crystal  symmetry  method  density [g/cm³]  energy above competing phases [meV/atom]  cohesive energy [eV/atom]
InYN2  Pna2_1, No. 33  r2SCAN meta-GGA  5.76  121  4.93